First-principles data

Crystal  Case  Method  Real part of the film's complex refractive index at 250 nm  250 nm k value of the film
double perovskite Ba₂NiMoO₆  gap: HSE06, wavelength: 250, period: 100, width: 30, height: 150  r2SCAN+U with the gap of HSE06, with independent particles  3.28  1.54